amorphous In-Ga-O with In:Ga = 3:1, O atom (bonded to 4 In; 3.61 Å from the defect) at interstitial H (charge +1; as a hydroxyl; nearest metals Ga at 2.5 Å, In at 2.5 Å, In at 2.6 Å, In at 2.6 Å and In at 3.1 Å)
functional: HSE06 on r²SCAN geometries
remark: such values missed their lab check; a learned potential made the glass
¹⁷O quadrupolar coupling constant C_Q: 2.98 MHz

amorphous phase of In-Ga-Zn-O with 1:3:6 cation stoichiometry, O atom (bonded to 2 Ga and 1 Zn; 2.87 Å from the defect) at an O vacancy holding one H (charge +1; as H on metal; the missing O was bonded to 2 Ga and 2 Zn; nearest metals Zn at 1.8 Å, Ga at 1.9 Å, Ga at 2.4 Å, Zn at 2.4 Å and Ga at 3.5 Å)
functional: LAK on r²SCAN geometries
remark: such values missed their lab check; a learned potential made the glass
¹⁷O quadrupolar coupling constant C_Q: 5.41 MHz